| compound | symmetry | system | method | remark | result |
|---|---|---|---|---|---|
| antifluorite sodium selenide | Fm-3m, cubic | under biaxial strain of -1% in the (110) plane | GW (G0W0 from PBE) | - | computed band gap 3.65 eV |
| B1 yttrium antimonide | - | - | DFT (r2SCAN) | without LO-TO splitting | highest zone-center phonon frequency 159 cm⁻¹ |